{"compound": "scission of surface-bound CH2CNC into surface-bound CH2C and CN on Ir(111)", "method": "harmonic transition-state theory on rev-vdW-DF2", "remark": "this method missed its lab check on barriers", "log10 k_fwd (s⁻¹) at 200 °C": 7.0, "log10 k_fwd (s⁻¹) at 300 °C": 8.2, "log10 k_fwd (s⁻¹) at 400 °C": 9.0, "log10 kb (s⁻¹ per site, unit coverages) at 300 °C": 3.2}
{"compound": "Te vacancy filled by N2 in a freestanding 2H-MoTe2 monolayer", "method": "HSE06", "remark": "a lower bound, as the guest's own compounds aren't counted; not checked against measurements", "formation energy of the neutral defect under Mo-rich conditions, with μ_N referenced to N2 gas [eV]": 2.54, "formation energy of the neutral defect under Te-rich conditions, with μ_N referenced to N2 gas [eV]": 3.04}
{"compound": "solid C8H12O8Si (SMILES CC(=O)O[Si](OC(C)=O)(OC(C)=O)OC(C)=O)", "system": "crystal of discrete molecules packed in P-421c, 2 f.u. in the primitive cell", "method": "rev-vdW-DF2", "remark": "this method missed its lab check on differences between like compounds; melting and decomposition are ignored; this functional's sublimation energies depend on the pseudopotentials", "log₁₀[p_vap(25 °C)/Pa]": -3.2, "log₁₀[p_vap(75 °C)/Pa]": -0.1, "log₁₀[p_vap(125 °C)/Pa]": 2.2, "log₁₀[p_vap(175 °C)/Pa]": 4.0, "sublimation temperature at 1 Torr vapor pressure [K]": 395}
{"compound": "one CH4 molecule on unsupported monolayer h-BN containing a four-vacancy cluster (one N site and its three first neighbors) with substitutional O at its 6 edge sites", "method": "RPBE-D3(0) on r²SCAN+rVV10 geometries", "remark": "r2SCAN+rVV10 missed its lab check on the few such cases measured", "Ead at the equilibrium physisorption distance (negative means bound) [eV]": -0.141}
{"compound": "sinoite (disilicon dinitride oxide)", "system": "Al–vacancy defect pair (AlSi–VO), spin-1/2 center with charge 0 and roughly C1 symmetry", "method": "PBEsol on HSE06 geometries", "remark": "this charge is never the stable one", "sum of Al atomic spin populations [electrons]": 0.20, "sum of N atomic spin populations [electrons]": 0.33, "sum of O atomic spin populations [electrons]": 0.03, "sum of Si atomic spin populations [electrons]": 0.44}
{"compound": "AuAl2", "space_group": "Fm-3m", "system": "Cl trapped at a vacancy of Au, Cl next to 8 Al", "method": "r2SCAN", "remark": "not checked against measurements; it has a very soft mode at the vacancy, so its vibrations are rough", "E_bind(Cl_i–vacancy) incl. ZPE (attraction positive) [eV]": 2.91}
{"compound": "aluminum antimonide", "space_group": "F-43m", "system": "perfect 0° (screw) dislocation, b = 1/2⟨110⟩, line direction ⟨110⟩, lowest-energy core found, periodic dislocation dipole, core separation 21 Å", "method": "r2SCAN", "remark": "not checked against measurements", "shortest Al-Sb bond length at the dislocation core [angstrom]": 2.63, "maximum Al–Sb bond length at the dislocation core [angstrom]": 2.81, "Sb–Sb bond distance in the core [angstrom]": 2.91, "Al–Al bond distance in the core [angstrom]": 2.62}
{"compound": "missing O atom near the interface of amorphous HfO2 with amorphous InGaZn4O7", "system": "2.9 Å into the amorphous InGaZn4O7 from interface 2, total charge +1, reaction: H in the O vacancy → the vacancy + H on a nearby anion", "method": "r2SCAN", "remark": "one path at one site in one model; an end point may not be fully relaxed; may include a change elsewhere in the stack; more than one step, with one saddle converged; only H's modes are counted; not checked against measurements", "zero-point energy correction to the forward activation energy, with hydrogen [eV]": -0.069, "zero-point energy contribution to the forward reaction barrier for deuterium [eV]": -0.049, "zero-point energy correction to the reverse barrier for hydrogen [eV]": -0.162, "ΔE_ZPE,rev (D) [eV]": -0.114, "ZPE(final state) − ZPE(initial state), H isotope [eV]": 0.093, "difference in zero-point energy between products and reactants, with deuterium [eV]": 0.066}